Formula, Space group, System, Theory, Remark, Result
C1 N5 Ta5 W1, Pm, "S on the N site (site 1 of 5), 1/10 substitution", r²SCAN, -, length of lattice vector a 5.284 Å; length of lattice vector b 2.930 Å; cell parameter along the c axis 9.169 Å; average distance from the impurity site to the 5 nearest atoms 2.345 Å; atomic volume change ΔΩ/Ω_0 4.055 %
Ag4 Au5 Pt1, P4/mmm, -, HSE06, -, computed VBM–CBM gap 0.00 eV
LaHfP2, R-3m, "neutral La vacancy, 28-atom cell, from the pure elements", PBEsol, -, energy of formation 4.31 eV
B20 PtAl, P213, "Sn substituting for Pt, 1 in 16", PBEsol, -, ΔE_sub 3.55 eV
Zr6PtSb2, P31m, -, optB88-vdW, -, density of electronic states g(E) within roughly 0.4 eV on either side of the Fermi level 0.772 states/eV per atom
ordered In3Se0.25S0.75, R-3m, -, r²SCAN, -, ΔH_f -0.28 eV atom⁻¹
C3 Hf7, R-3m, "Zr on the Hf site (site 4 of 4), 1/28 substitution", r2SCAN+SOC, -, density of electronic states g(E) within roughly 0.4 eV on either side of the Fermi level 0.549 states/eV per atom
Ca5 Mn1 Se6, C2/m, "Br on the Se site (site 2 of 2), 1/18 substitution", PBEsol+DMFT, -, long-time d-shell moment in the paramagnet (maximum over sites) 4.868 Bohr magnetons; highest instantaneous on-site magnetic moment of the d electrons 4.882 Bohr magnetons
Hf3Zr2Se10, C2/m, "sheet, 1 layer", r2SCAN+D3(BJ)-ATM, doubtful: it includes the strain energy of another functional's geometry, ΔH_f -1.49 eV atom⁻¹
Mg3ZnO4, C2/m, "neutral Mg vacancy (site 3 of 3), 32-atom cell", HSE06, -, computed largest E_g near the Fermi energy 3.181 eV; computed energy gap between occupied and unoccupied states 0.304 eV; net μ_spin per cell 0.000 Bohr magnetons; largest local spin magnetic moment μ_spin 0.372 Bohr magnetons
stannite-type silver zinc tin sulfide, -, "Ta on the Sn site, 1/4 substitution", LDA, doubtful, net μ_spin per cell 0.470 Bohr magnetons; largest local spin magnetic moment μ_spin 0.234 Bohr magnetons
Ga2 La1 Ni4 Zr1, P-6m2, "Sn on the Ga site, 1/8 substitution", PET-OMAD-S (machine-learned potential), -, ΔE_sub 0.06 eV
Cu1 O3 Y1, Pnma, "(100) surface plane, 6.2 Å slab", r²SCAN, -, surface energy σ 1.16 J/m²
Ti6Al2P, P-62m, "neutral Ti vacancy (13-fold site), 54-atom cell, from the pure elements", MS0, doubtful: it includes the strain energy of another functional's geometry, energy of formation 2.89 eV
Hf1 N6 Ti1 Zr4, P3m1, "Se on the N site (site 1 of 6), 1/18 substitution", r²SCAN, -, density of electronic states g(E) within roughly 0.4 eV on either side of the Fermi level 0.339 states/eV per atom
Cu3 Te4 Zn1, P-43m, "neutral O in an interstitial position, periodic cell with 32 atoms", BEEF-vdW, -, density of electronic states g(E) within roughly 0.4 eV on either side of the Fermi level 0.565 states/eV per atom
Ti2Cr2AlC3, P63/mmc, -, PBEsol, -, ΔH_f -0.57 eV atom⁻¹
Co4NiCu, P3m1, -, r²SCAN, -, net μ_spin per cell 46.74 Bohr magnetons; largest local spin magnetic moment μ_spin 1.913 Bohr magnetons
ScCoTiSi2, C2/m, "Fe substituting for Co, 1 in 6", HSE06, -, ΔE_sub 0.96 eV
ordered Sb2S0.5Te2.5, Pm, "Br on the Te site (site 2 of 5), 1/20 substitution", r²SCAN, -, computed largest E_g near the Fermi energy 0.435 eV; computed energy gap between occupied and unoccupied states 0.000 eV
Cu1 Fe1 Ni2 Pt1, Pm, -, PBEsol, -, net spin moment 0.77 μB per atom
double perovskite LiLa2NbO6, -, "(010) surface plane, 5.8 Å slab", r²SCAN, -, surface energy σ 1.07 J/m²
In1 La1 Se3, P2_1/m, -, r²SCAN, -, cell volume per atom 29.9 A^3/atom
Ge3 La2 Sn1 Zn4, C222, "Al on the Ge site (4-fold site), 1/9 substitution", optB88-vdW, -, density of electronic states g(E) within roughly 0.4 eV on either side of the Fermi level 0.404 states/eV per atom
Al1 Ga7 P2 Sb6, R3m, "Sn on the Ga site (site 1 of 7), 3.57% Sn substitution", r²SCAN, -, length of lattice vector a 4.245 Å; cell parameter along the c axis 83.03 Å; average distance from the impurity site to the 4 nearest atoms 2.796 Å; atomic volume change ΔΩ/Ω_0 1.123 %
La3ScO6, Amm2, "(010) surface, 14.0 Å film", r2SCAN+D3(BJ), doubtful: the cell's symmetry or starting geometry may have kept it from a lower structure, surface energy σ 1.76 J/m²
In6P2As3Sb, Pmm2, "neutral In vacancy (site 4 of 4), 24-atom cell, from the pure elements", r²SCAN, doubtful, energy of formation 3.05 eV
Mg2TiO4, Pbam, "Bi substituting for Ti, 1 in 4", r²SCAN, -, ΔE_sub 8.18 eV
Ge2 La1 Pt1, Cmcm, "(001) surface plane, 4.4 Å slab", r2SCAN+SOC, doubtful: it includes the strain energy of another functional's geometry, surface energy σ 1.10 J/m²
RuAl2, Fddd, "(001) surface, 8.8 Å film", HSE12s, doubtful, work function φ 4.43 eV
Au1 C1 Ni3, Pm-3m, "neutral Ni-on-Au antisite, supercell size: 35 atoms, reference: pure elements", MACE-MPA-0 (machine-learned potential), -, energy of formation 0.23 eV
Ni5 Sc4 Zr1, P4/mmm, "(101) surface plane, 12.2 Å slab", WC, -, work function φ 3.13 eV